At the PBE+D3(BJ) level, Cu1 Ga1 H4 O4 (P2/m) shows a mean distance between the copper site and the 6 closest atoms of 2.266 Å.
According to PBEsol, Hf4AuCuAl6 (C2/m) has a mean distance between the copper site and the 6 closest atoms of 2.557 Å.
At the PBEsol level, Cu1 Mg3 O4 (C2/m) shows a mean distance between the copper site and the 6 closest atoms of 2.135 Å.